Calculated properties

Formula  Space group  lab value  Method  B$_{0}$ [GPa]
FeO$_{4}$N  Pna2$_{1}$, No. 33  -  r2SCAN+U+rVV10  24
In$_{2}$SeS$_{2}$  Fddd, No. 70  -  DFT-r2SCAN  50
AlZr$_{3}$C  Pm$\bar{3}$m, No. 221  -  DFT-r2SCAN  142
Pt$_{3}$Pa  P6$_{3}$/mmc, No. 194  -  DFT-r2SCAN  219
Au$_{7}$Cu  I4/mmm, No. 139  -  DFT-r2SCAN  154
ZnCdSeS  Pna2$_{1}$, No. 33  -  r2SCAN+rVV10  65
ScK$_{2}$Te$_{2}$  P$\bar{3}$m1, No. 164  -  r2SCAN+rVV10  17
Be$_{3}$HgTe$_{4}$  I$\bar{4}$2m, No. 121  -  r2SCAN+rVV10  56
Al$_{3}$Cr$_{2}$SiC  Fd$\bar{3}$m, No. 227  -  DFT-PBEsol  138
Th$_{3}$Si$_{4}$  Immm, No. 71  -  DFT-r2SCAN  106
Ti$_{4}$Cu$_{3}$Te$_{8}$  P$\bar{3}$m1, No. 164  -  DFT-r2SCAN  63
Hf2Bi  I4/mmm  -  DFT-r2SCAN  111
Sc$_{4}$Se$_{5}$  I4/m, No. 87  -  DFT-r2SCAN  71
Sn$_{8}$AuNi  C222, No. 21  -  DFT-r2SCAN  61
IrSr$_{3}$O$_{6}$  R$\bar{3}$, No. 148  -  r2SCAN+rVV10  103
AlCu$_{2}$Li  Fm$\bar{3}$m, No. 225  -  DFT-r2SCAN  99
Bi4NbO7Cl3  Cm  -  r2SCAN+D4  66
GaFe$_{8}$  R$\bar{3}$, No. 148  -  DFT-r2SCAN  166
CuNaTe  P6$_{3}$/mmc, No. 194  -  DFT-r2SCAN  36
Sc3Sb5O12  I-43m  -  DFT-r2SCAN  85
MgGeSeCl$_{2}$  P3m1, No. 156  -  DFT-r2SCAN  15
L21 TiCo$_{2}$Si  -  -  DFT-r2SCAN  218
Zr$_{2}$CN  I4$_{1}$/amd, No. 141  -  DFT-r2SCAN  247
SnHPO$_{3}$  P$\bar{1}$, No. 2  -  DFT-r2SCAN  7
BeLi$_{2}$GeS$_{4}$  I$\bar{4}$, No. 82  -  DFT-r2SCAN  52
CuScTi2S6  I41/amd  -  DFT-r2SCAN  76
ZnO  Cmmm, No. 65  ZnO (wurtzite, P63mc): bulk modulus 139 GPa (low-temperature limit)  DFT-r2SCAN  157
Ca3Zr2Bi3  P63/mcm  -  r2SCAN+rVV10  54
HfAlTe  P4/nmm, No. 129  -  DFT-r2SCAN  91
NbKN$_{2}$  C2/c, No. 15  -  r2SCAN+rVV10  38
TiTh$_{4}$N$_{5}$  Pmmn, No. 59  -  DFT-r2SCAN  190
Zr$_{2}$LaN$_{3}$  P6$_{3}$/mmc, No. 194  -  DFT-r2SCAN  199